compound, space group, theory, mean S-site bond distance (CN = 3) [Å]
platinum rhenium sulfide PtReS4, P2/m, rev-vdW-DF2, 2.405